DFT results

Task: estimate the HSE result for a complex of lanthanum replacing hafnium and zirconium replacing hafnium in o-hafnium(IV) oxide [#29] (remark: the host may rearrange around La_Hf–Zr_Hf(+1)).
Answer: net spin moment (charge +1) 2 μB

Q: What does r2SCAN+rVV10 with HSE06 band edges give for an aluminum-on-selenium antisite defect in dialuminum triselenide [#9] (4a site, fractional coordinates 0.15, 0.25, 0.89, growth limit where the defect forms most readily) (remark: further charges may be stable)?
A: The formation energy with Fermi level in mid gap is 2.26 eV.

Task: estimate the r²SCAN result for phosphorus dissolved at low concentration in GeSi7Ti4 [#2] (remark: it replaces Ge).
Answer: heat of solution at saturation 0.71 eV and change of volume -3.6 Å³ per solute atom

Q: What does HSE give for Co5Sb5V4(110) surface [#82] (outermost layer Co, subsurface VSb, from the bulk band edges)?
A: The electron affinity is 3.6 eV.

Q: What does r2SCAN with HSE06 band edges give for an antimony-on-gallium antisite defect in As7Ga8Sb [#216] (on the 16e position, fractional coordinates 0.62, 0.62, 0.62) (remark: further charges may be stable)?
A: The unpaired electrons (charge +2) is 0.00, the unpaired electrons (charge +1) is 1 and the unpaired electrons (charge 0) is 0.00.

Task: estimate the r2SCAN+rVV10 result for BaSb2Sn(101) surface [#140] (outermost layer Sb, subsurface BaSn).
Answer: surface energy 0.6 J/m2

Task: estimate the r2SCAN with HSE06 band edges result for barium replacing rubidium in Na3O6Rb2Re [#12] (at the chemical potential limit most favorable to the defect) (remark: further charges may be stable).
Answer: formation energy with Fermi level in mid gap -0.71 eV

Q: What does r2SCAN+rVV10 give for Au2SiS3 [Cmc21]?
A: The calculated layer band gap is 2.19 eV, the calculated layer least direct gap is 2.19 eV and the calculated layer band gap with spin-orbit coupling is 2.03 eV.

Q: What does r²SCAN give for the (10-1) surface of Mg3ZnO4 [Cm] (ending in MgZnO2 over Mg2O2, from the bulk band edges)?
A: The electron affinity is 3.0 eV.

Task: estimate the r2SCAN+rVV10 with HSE06 band edges result for nitrogen replacing sulfur in AgInSSe [#9] (at the chemical potential limit most favorable to the defect).
Answer: formation energy with Fermi level in mid gap 3.45 eV

Task: estimate the r²SCAN result for a complex of selenium replacing phosphorus and an indium-site vacancy in ZB indium monophosphide (remark: Se_P–v_In can rearrange into a lower defect).
Answer: transition level above valence band (0/-1) 0.22 eV and transition level above valence band (-1/-2) 0.47 eV

Task: estimate the HSE result for C on Al's site next to Ga on Al's site in alpha-Al2O3 [R-3c] (remark: C_Al–Ga_Al(-5) can rearrange into a lower defect; C_Al–Ga_Al(-5) has rearranged away from the named sites; the host may rearrange around C_Al–Ga_Al(-5); some electrons of C_Al–Ga_Al(-5) may be the host's own; C_Al–Ga_Al(-5) may not be converged; the host may rearrange around C_Al(-3); some electrons of Ga_Al(-2) may be the host's own).
Answer: binding energy (positive if they attract) (Fermi level at the conduction band's bottom) 1.59 eV

Q: What does r²SCAN give for F on N's site next to Li on Ga's site in wurtzite GaN [P63mc]?
A: The transition level above valence band (+1/0) is -0.05 eV.

Q: What does r2SCAN+rVV10 give for MnSe4Ti [#10]?
A: The layer net moment is 3.06 μB per formula unit, the layer thickness between outermost nuclei is 3.02 Å, the layer strain when freed is -0.4 %, the layer spacing in the crystal is 6.02 Å and the shortest contact between layers is 3.67 Å.

Task: estimate the r²SCAN result for S4SiSnSr(001) surface [#11] (outermost layer Sn, subsurface S, from the bulk band edges).
Answer: ionization potential 6.1 eV

Task: estimate the r²SCAN result for Al vacancy in wurtzite AlN [P63mc] (remark: v_Al can rearrange into a lower defect).
Answer: transition level above valence band (+1/0) 0.33 eV, transition level above valence band (0/-1) 1.50 eV, transition level above valence band (-1/-2) 1.94 eV and transition level above valence band (-2/-3) 2.38 eV

Q: What does r2SCAN+rVV10 give for manganese dissolved at low concentration in molybdenum(IV) telluride [#11] (remark: it replaces Mo; with a chemical potential of -0.87 eV for the replaced atom)?
A: The heat of solution from its element is -0.46 eV.

Q: What does DD-RSH-CAM give for an oxygen-site vacancy in AlO6Y3 [#36] (Wyckoff 8b, (x, y, z) = (0.16, 0.02, 0.27)) (remark: further charges may be stable)?
A: The transition level above valence band (+2/+1) is 4.45 eV, the transition level below conduction band (+2/+1) is 3.07 eV, the transition level above valence band (+1/0) is 5.39 eV, the transition level below conduction band (+1/0) is 2.12 eV, the transition level above valence band (0/-1) is 6.73 eV and the transition level below conduction band (0/-1) is 0.78 eV.

Task: estimate the r²SCAN result for the (11-21) surface of TmIr3B2 [P6/mmm] (ending in half a plane of Ir over TmIr2B2).
Answer: outer atoms move out from slab middle (Ir) -0.51 Å

Task: estimate the r2SCAN+rVV10 result for GeSe2Sn(010) surface [#26] (outermost layer Sn, subsurface 2 Se, from the bulk band edges).
Answer: electron affinity 3.6 eV

Q: What does r2SCAN+rVV10 give for Sc5SiTe5(20-1) surface [#12] (outermost layer Sc3SiTe2, subsurface Sc and, on the other side, outermost layer Sc, subsurface 3 Te)?
A: The mean surface energy is 0.66 J/m² and the mean tensile surface stress averaged over directions is 1.1 N/m.

Task: estimate the r2SCAN with HSE06 band edges result for a magnesium-on-silver antisite defect in α-magnesium silver antimonide (4a site, fractional coordinates 0, 0, 0.25, growth limit where the defect forms most readily) (remark: further charges may be stable).
Answer: formation energy with Fermi level in mid gap 0.41 eV

Q: What does r²SCAN give for A15 vanadium-gallium(111) surface (outermost layer half a plane of V, subsurface Ga)?
A: The surface energy is 2.4 J/m2.

Task: estimate the r2SCAN with HSE06 band edges result for fluorine replacing oxygen in sodium orthogermanate [#2] (Wyckoff position 2i (0.2, 0.97, 0.62), at the chemical potential limit that most favours the defect).
Answer: formation energy with Fermi level at valence band top (charge +1) -1.83 eV and formation energy with Fermi level at valence band top (charge -1) 5.42 eV

Task: estimate the r²SCAN result for chromium(III) nitride [#71].
Answer: nearest neighbours (Cr–N) 2.07 Å

Task: estimate the r2SCAN+rVV10 with HSE06 band edges result for C on P's site in monoclinic GeP [C2/m] (site 4i at 0.34 0 0.32).
Answer: zero phonon line (electron capture at charge 0) 0.80 eV, relaxation energy (electron capture at charge 0) 0.17 eV, mean phonon energy (electron capture at charge 0) 31 meV, lower bound on the Huang Rhys factor (electron capture at charge 0) 5.7, classical barrier to nonradiative capture (electron capture at charge 0) 0.57 eV and emission peak if radiative (electron capture at charge 0) 0.63 eV

Task: estimate the r2SCAN with HSE06 band edges result for nitrogen replacing selenium in GeLiSe2 [#2] (Wyckoff site 2i, x = 0.29, y = 0.78, z = 0.4) (remark: further charges may be stable).
Answer: unpaired electrons (charge 0) 1 and unpaired electrons (charge -1) 0.00

Q: What does r2SCAN with HSE06 band edges give for a platinum-site vacancy in pyrite platinum diphosphide (remark: further charges may be stable)?
A: The zero phonon line (hole capture at charge -2) is 0.84 eV, the relaxation energy (hole capture at charge -2) is 0.04 eV, the emission peak if radiative (hole capture at charge -2) is 0.81 eV and the emission width at 300 K (hole capture at charge -2) is 0.11 eV.

Q: What does r²SCAN give for bismuth dissolved at low concentration in CsCl-type MnNi (remark: it replaces Mn; with a chemical potential of -0.47 eV for the replaced atom)?
A: The heat of solution from its element is 1.82 eV.

Task: estimate the r²SCAN result for Al8Au4CaSi(100) surface [#99] (outermost layer Au2Al4Si, subsurface CaAu2Al4).
Answer: work function 4.6 eV

Q: What does r2SCAN with HSE06 band edges give for Cl on O's site in Li8Ta2O9 [P-1] (site 2i at 0.42 0.36 0.06) (remark: further charges may be stable)?
A: The transition level above valence band (+1/0) is 4.53 eV and the transition level below conduction band (+1/0) is 1.03 eV.

Q: What does r²SCAN give for a configurationally random alloy of Lu1.792Y0.208O3 [#206]?
A: The volume is 14 Å³/atom.